According to PBE, the (10-10) surface of 4H-silicon carbide [P6₃mc] (H-terminated 5.3 Å slab) has an E_vac − E_CBM of 1.95 eV. According to r2SCAN, the (11-20) surface of ordered Cd₀.₅Hg₀.₅Te [P3m1] (thickness t = 11.5 Å) has a surface energy of 0.18 J/m^2.